Calculations on the reaction Zr* + 4 F* + Hdmae(g) → Zr vacancy + ZrF3(dmae)(g) + HF(g) (dmae = 2-dimethylaminoethoxide) at a top Zr atom (originally bonded to 6 F; already out on the surface, 6.4 Å from its lattice site) on fluorinated monoclinic ZrO2(-111), with 18.0 F per nm² (in a rebuilt form of the surface, 1.33 nm² cell) with ωB97M-V//r2SCAN+rVV10 (remark: r2SCAN+rVV10 missed its lab check on which materials etch; the surface has many rebuilt forms, and lower ones may exist; the surface is metastable, as it has a lower form) yield a total reaction energy per atom removed of 2.22 eV.
Calculations on the etch reaction AlF3(s) + PEt3(g) → AlF3(PEt3)(g) of AlF3 (bulk) (space group R-3c) with RPBE//r2SCAN+rVV10 (remark: only r2SCAN+rVV10 has a lab check's verdict) yield a total reaction energy per atom removed of 0.46 eV.
With ωB97M-V//r2SCAN+rVV10, we obtain for the reaction Ga* + 3 F* + THF(g) → Ga vacancy + GaF3(THF)(g) at a top Ga atom (originally bonded to 5 F) on GaF3(01-12) at its fivefold site (2.01 nm² surface cell) (remark: not checked against measurements) a total reaction energy per atom removed of 3.08 eV.
Calculations on the reaction Zr* + 4 F* + PMe3(g) → Zr vacancy + ZrF4(PMe3)(g) at a top Zr atom (originally bonded to 6 F) on glassy ZrF4 (1.39 nm² surface cell) with RPBE//r2SCAN+rVV10 (remark: not checked against measurements; one site of one small amorphous model) yield a total reaction energy per atom removed of 0.82 eV.